Simulation summary

formula & case & functional & remark & core-level Zn 2p3/2 binding energy (from the vacuum level of the adsorbate-free surface, calibrated to one measured line) [eV] \\
\hline
wurtzite ZnO(10$\bar{1}$0) face after fluorination to 11.9 F atoms per nm² & surface Zn atom (bonded to 2 F and O, and to Cl of the adsorbate; 1.2 Å below the adsorbate-free surface's top heavy atom) beside reacted ZrCl4 (split into Cl3F2Zr (with F2 from the slab, on O and Zn) and Cl (on Zn)), adsorption density 0.75 nm⁻² & HSE06 ΔSCF on r2SCAN+rVV10 geometries & its lab check passed, but had no case like this; the surface is metastable, as it has a lower form; its calibration, in a metal, may not carry over; other products may be lower & 1028.93 \\